First-principles data

The reaction MoO2Cl2 → MoO2Cl* + Cl* at a full inhibitor layer of trimethylamine (bound by NMe3 → C3H8N* + ½ H2; 3.3 per nm²), less one molecule per cell, on bare Mo(110) (1.54 nm² cell) was studied in r2SCAN+rVV10 (remark: an unconfirmed saddle), where its Bader charge of the reacting Cl atom at the transition state equals -0.68 e.